tetragonal GaPt3 (I4/mcm, #140) by r2SCAN => calculated band gap 0.00 eV
hexagonal AgCl6LaRa (P-6, #174) by r²SCAN+rVV10 (remark: without LO-TO splitting) => highest phonon wavenumber at q = 0 (without LO–TO splitting) 233 cm-1
orthorhombic PtSSn (Pca2_1, #29) by r2SCAN => calculated minimum direct energy gap 0.96 eV
BSCl (P21/c) by r²SCAN+rVV10 => maximum phonon frequency ω_max at the Gamma point (no NAC) 807 cm-1, position of the strongest Raman peak between 120 and 400 cm⁻¹ 371 cm-1, differential Raman cross-section per unit volume of the most intense peak between 120 and 400 cm⁻¹ 188.9 10⁻⁹ per cm and steradian, total Raman scattering efficiency in the 120–400 cm⁻¹ range (excluding LO modes) 404.3 10⁻⁹ per cm and steradian, integrated intensity of the strongest Raman peak between 120 and 400 cm⁻¹ relative to the whole spectrum 21 %
cubic Hg3Li (Fm-3m, #225) by r2SCAN => calculated band gap 0.00 eV; vs observed: Hg3Li (DO_19, P63/mmc): band gap 0 eV (a metal, no gap)
orthorhombic B4Rh5Sr2 (Fmmm, #69) by isotropic Eliashberg theory in r²SCAN => superconducting T_c within the isotropic approximation to Eliashberg theory 6.6 K
cubic MgNaPt (F-43m, #216) by r2SCAN => heat of formation -0.22 eV atom⁻¹
orthorhombic Al2MgNi (Cmcm, #63) by r2SCAN => r2SCAN square-wire resistivity ρ (w = 8 nm, T = 300 K) 16.6 μΩ-cm
tetragonal Ag2S2Tl (I4/mmm, #139) by r²SCAN, from the optical spectrum => ω_p,intra 2.70 eV
RbICl2 (P21/c) by r²SCAN+rVV10 => theoretical density 3.47 g/cm3, formation energy with respect to competing phases 16 meV/atom, cohesive energy 2.54 eV atom⁻¹
hexagonal BrLiO3 (P6_3, #173) by r2SCAN => V/N 12.8 Å³/atom
Sr2Rh2Ir3B4 (F222) by isotropic Eliashberg theory in PBEsol => superconducting T_c within the isotropic approximation to Eliashberg theory 6.3 K
rhombohedral BeTe2Zn (R3m, #160) by HSE06 => calculated minimum direct energy gap 3.02 eV
defect chalcopyrite cadmium thioaluminate by r²SCAN, Reuss's bound at 300 K => r2SCAN-calculated K_Reuss at 300 K 43 GPa; vs observed: bulk modulus 44.6 GPa (defect chalcopyrite, second-order Birch-Murnaghan fit, high-pressure X-ray diffraction)
BaZrO2F2 (Cmc21) by r2SCAN => heat of formation -3.88 eV atom⁻¹
orthorhombic CdNaSb (Pnma, #62) by r2SCAN => heat of formation -0.45 eV atom⁻¹
Th2SnON (I-4m2) by r2SCAN => room-temperature resistivity 45.4 μΩ-cm
tetragonal CdHg5Li2Mg2 (P4/mmm, #123) by r2SCAN => solar absorptance of a flat surface 14 %, plasmonic quality factor −ε_1/ε_2 at 300 nm 1.80, spectral reflectance at 300 nm 71 %, T_vis (daylight, 10 nm thick film) 24 %, polarization-dependent reflectance difference (300 nm) 3 points, second-largest principal plasma energy ħω_p as a fraction of the largest 1
rhombohedral Al2MgS2Se2 (R-3m, #166) by r2SCAN => ε_inf 4.86
trigonal CaF6LaNa (P3, #143), temperature: 300 by r2SCAN => Γ_4ph/Γ_total of heat-carrying phonons at 300 K (r2SCAN, BTE) 9 %
KNb2O5 (I-4m2), wavelength: 633, thickness: 10 by PBEsol, for the best-conducting or the mean polarisation => lowest plasmon excitation energy (polarization-averaged or polarized along the best-conducting direction) 1.61 eV
tetragonal GeHf3O8 (I-42m, #121) by r2SCAN => heat of formation -3.30 eV atom⁻¹
tetragonal AsMgTc (P4/nmm, #129) by r2SCAN => V/N 17.5 Å³/atom
hafnium indium carbide MAX phase by PBEsol => room-temperature resistivity 12.2 μΩ-cm; vs observed: resistivity 55 μΩ cm (211 MAX phase, 300 K)